Within HSE06 hybrid DFT, Re on W's site beside a vacancy of Se in free-standing monolayer 2H-WSe2 (remark: not checked against measurements) is found to have a binding energy (positive if they attract) (between neutral defects) of 0.77 eV.
Within HSE06 hybrid DFT, Nb on Hf's site beside a vacancy of S in free-standing monolayer 1T-HfS2 (remark: depends on the cell's size; not checked against measurements) is found to have a binding energy (positive if they attract) (between neutral defects) of 1.00 eV.
Within DFT (PBEsol), Si on Ti's site paired with one Ti vacancy in Ti₅Si₃ (P6₃/mcm) (remark: not checked against measurements) is found to have a binding energy (positive if they attract) (Ti vacancy and Si on Ti's site) of 0.12 eV.
Within rev-vdW-DF2, the Hf_W-V_S defect pair in a free-standing 2H-WS₂ monolayer (remark: not checked against measurements) is found to have a binding energy (positive if they attract) (between neutral defects) of 0.08 eV.
Within rev-vdW-DF2, coplanar N_S–V_S defect pair in 2D 2H-MoS₂ (free-standing monolayer) (remark: not checked against measurements) is found to have a binding energy (positive if they attract) (between neutral defects) of 0.09 eV.
Within DFT (PBEsol), Mo on Si's site paired with one Si vacancy in Mo5Si3 (I4/mcm) (remark: not checked against measurements) is found to have a binding energy (positive if they attract) (Si vacancy and Mo on Si's site) of 0.06 eV.
Within HSE06 hybrid DFT, the W_Mo-V_Te defect pair in a free-standing 2H-MoTe₂ monolayer (remark: not checked against measurements) is found to have a binding energy (positive if they attract) (between neutral defects) of 0.05 eV.
Al on Ni's site paired with one Ni vacancy in Al3Ni (Pnma) was studied in DFT (PBEsol) (remark: not checked against measurements), where its binding energy (positive if they attract) (Ni vacancy and Al on Ni's site) equals 0.08 eV.
Within RPBE, Sc-Si divacancy in ScSi (Cmcm) (remark: not checked against measurements) is found to have a binding energy (positive if they attract) (Si vacancy and Sc vacancy) of 0.77 eV.
Rh on Al's site paired with one Al vacancy in RhAl (Pm-3m) was studied in DFT (PBEsol) (remark: not checked against measurements), where its binding energy (positive if they attract) (Al vacancy and Rh on Al's site) equals -0.19 eV.
Co-Si divacancy in CoSi2 (Fm-3m) was studied in DFT (PBEsol) (remark: not checked against measurements), where its binding energy (positive if they attract) (Si vacancy and Co vacancy) equals 0.18 eV.
Within HSE06 hybrid DFT, Al on B's site beside a vacancy of N in free-standing monolayer h-BN (remark: not checked against measurements) is found to have a binding energy (positive if they attract) (between neutral defects) of 3.15 eV.
Within DFT (PBEsol), Al on Os's site paired with one Os vacancy in Os2Al3 (I4/mmm) (remark: not checked against measurements; uses lower magnetic states in which it wasn't relaxed) is found to have a binding energy (positive if they attract) (Os vacancy and Al on Os's site) of 0.30 eV.
Within RPBE, Ni-Si divacancy in NiSi (Pnma) (remark: not checked against measurements) is found to have a binding energy (positive if they attract) (Si vacancy and Ni vacancy) of 0.30 eV.
Within r2SCAN meta-GGA, Al-Zr divacancy in Al₃Zr (I4/mmm) (tetragonal D0₂₃ phase, Pearson symbol tI16) (remark: not checked against measurements) is found to have a binding energy (positive if they attract) (Al vacancy and Zr vacancy) of 0.12 eV.
Within RPBE, Ru on Si's site paired with one Si vacancy in RuSi (Pm-3m) (remark: not checked against measurements; uses lower magnetic states in which it wasn't relaxed) is found to have a binding energy (positive if they attract) (Si vacancy and Ru on Si's site) of 0.06 eV.
Within r2SCAN meta-GGA, Ta on Si's site paired with one Si vacancy in Ta₂Si (I4/mcm) (remark: not checked against measurements) is found to have a binding energy (positive if they attract) (Si vacancy and Ta on Si's site) of 1.02 eV.